Task: estimate the r2SCAN result for uranium nickel platinum silicide (U2Ni3PtSi4) in P-4m2, tetragonal.
Answer: U 6d projected DOS at the Fermi level (states/eV per U atom) 0.49, U 5f projected DOS at the Fermi level (states/eV per U atom) 1.22, Ni 3d projected DOS at the Fermi level (states/eV per Ni atom) 0.49, Pt 5d projected DOS at the Fermi level (states/eV per Pt atom) 0.39 and Si 3p projected DOS at the Fermi level (states/eV per Si atom) 0.22

Q: What does r2SCAN give for intermetallic La2ScMg in P4/mmm, tetragonal?
A: The La 5d projected DOS at the Fermi level (states/eV per La atom) is 1.23, the La 4f projected DOS at the Fermi level (states/eV per La atom) is 0.15 and the Sc 3d projected DOS at the Fermi level (states/eV per Sc atom) is 1.25.

Task: estimate the r2SCAN result for intermetallic Au5Bi4 in I4/mmm, tetragonal.
Answer: Au 5d projected DOS at the Fermi level (states/eV per Au atom) 0.070, Bi 6s projected DOS at the Fermi level (states/eV per Bi atom) 0.018 and Bi 6p projected DOS at the Fermi level (states/eV per Bi atom) 0.46

Q: What does r2SCAN give for nickel cobalt selenide (Ni2CoSe4) in P-1, triclinic?
A: The Ni 3d projected DOS at the Fermi level (states/eV per Ni atom) is 0.50, the Co 3d projected DOS at the Fermi level (states/eV per Co atom) is 0.53 and the Se 4p projected DOS at the Fermi level (states/eV per Se atom) is 0.27.